First-principles data

r2SCAN+rVV10 run on Mg2MnCl6 in C2/m finished: average volume per atom = 22.2 Å3/atom
PET-OMat-S (machine-learned potential) run on ordered Mg₀.₇₅Zn₀.₂₅Se in P4̄3m finished: formation energy per atom = -1.11 eV atom⁻¹